Calculated properties

At the DFT-r2SCAN level, K2H2P2O6·2H2O in P21/c shows a mean electron mass of 1.00 electron masses.

According to DFT-r2SCAN, Y3Ga5ZrO14 in P321, No. 150 has a mean electron mass of 0.44 electron masses.

At the DFT-r2SCAN level, Sr3ZnON2 in P4/mmm, No. 123 shows a mean electron mass of 1.10 electron masses.

At the r2SCAN+rVV10 level, W3Te2Se4 in P3m1, No. 156 shows a mean electron mass of 0.48 electron masses.